Calculated properties

* tetragonal LaAlO₃ in I4/mcm, V_O center: r2SCAN, against HSE06's band edges O vacancy donor level below the CBM 1.03 eV, depth of the deepest CTL from the closest band edge 1.44 eV
* orthorhombic Hf₃SnO₈ in Cmmm, V_O center: r2SCAN, against HSE06's band edges O vacancy donor level below the CBM 2.02 eV, depth of the deepest CTL from the closest band edge 2.02 eV
* rhombohedral MgHfO₃ in R3̄, V_O center: r2SCAN, against HSE06's band edges O vacancy donor level below the CBM 2.28 eV, acceptor ionization energy 5.90 eV, depth of the deepest CTL from the closest band edge 3.26 eV
* monoclinic Li₁₇In₂₁O₄₀ in Cm, V_O center: r2SCAN, against HSE06's band edges O vacancy donor level below the CBM 0.57 eV, depth of the deepest CTL from the closest band edge 0.57 eV